DFT results

hexagonal ZnO(0001)B deposited on benitoite-type BaTiSi3O9(0001), coincidence cell 2 by r²SCAN+rVV10 with HSE06 band edges -> ΔEv (ZnO relative to BaTiSi3O9) 0.879 eV, ΔEc (ZnO relative to BaTiSi3O9) -1.67 eV